Simulation summary

When ordered BaPt₃Sb₀.₅P₀.₅ in C2/m, monoclinic is calculated with DFT (r2SCAN), the mean Bader basin volume (Ba) is 25.4 Å³, the mean Bader basin volume (Pt) is 22.8 Å³, the mean Bader basin volume (Sb) is 21.4 Å³ and the mean Bader basin volume (P) is 13.4 Å³.

We ran DFT (r2SCAN) on SrFeGa4 in Pmma and found that its mean Bader basin volume (Sr) is 19.3 Å³, its mean Bader basin volume (Fe) is 14.8 Å³ and its mean Bader basin volume (Ga) is 20.2 Å³.

We ran DFT (r2SCAN) on thermessaite (K₂Al(SO₄)F₃) and found that its mean Bader basin volume (K) is 19.6 Å³, its mean Bader basin volume (Al) is 3.1 Å³, its mean Bader basin volume (S) is 3.4 Å³, its mean Bader basin volume (O) is 16.2 Å³ and its mean Bader basin volume (F) is 14.6 Å³.

We ran r2SCAN+U on CdMnO2Cl in P21/m and found that its mean Bader basin volume (Cd) is 16.2 Å³, its mean Bader basin volume (Mn) is 10.2 Å³, its mean Bader basin volume (O) is 14.4 Å³ and its mean Bader basin volume (Cl) is 29.2 Å³.